Computed values

Task: estimate the HSE06 hybrid DFT result for an Al<sub>2</sub>CoRu<sub>2</sub>(101) slab in No. 139 (9.0 Å film) (remark: doubtful: it includes the strain energy of another functional's geometry).
Answer: surface energy 2.63 J/m2

Q: What does AM05 give for Ca2CdO3 in P-3m1?
A: The calculated widest gap near the Fermi level is 2.334 eV and the calculated gap between filled and empty levels is 2.334 eV.

Task: estimate the MACE-MPA-0+D3(BJ) (machine-learned potential) result for a Mg<sub>2</sub>GeO<sub>4</sub>(001) slab in No. 70 (13.5 Å film).
Answer: surface energy 1.35 J/m2

Q: What does HSE06 hybrid DFT give for Zn<sub>2</sub>CuPt<sub>9</sub> in No. 123?
A: The density of states within about 0.4 eV of the Fermi level is 0.609 states/eV per atom.

Task: estimate the MACE-MPA-0 (machine-learned potential) result for CoPtCu4Al in Pm.
Answer: formation energy -0.09 eV/atom

Q: What does DFT (PBEsol) give for a neutral Vac<sub>O</sub> center (next to 4 Mg and 2 Mn) in MnCrMg<sub>6</sub>O<sub>8</sub> in No. 123 (32-atom cell, from the pure elements)?
A: The formation energy is 5.53 eV.

Task: estimate the optB86b-vdW result for a neutral Vac<sub>Ga</sub> center in GaSi<sub>3</sub>C<sub>3</sub>N in No. 6 (32-atom cell, from the pure elements) (remark: doubtful: it includes the strain energy of another functional's geometry).
Answer: formation energy 5.85 eV

Q: What does PET-OMAD-S (machine-learned potential) give for a neutral Vac<sub>Ti</sub> center (site 5 of 5) in NbTi<sub>5</sub>C<sub>2</sub>N<sub>4</sub> in No. 156 (48-atom cell, from the pure elements)?
A: The formation energy is 6.30 eV.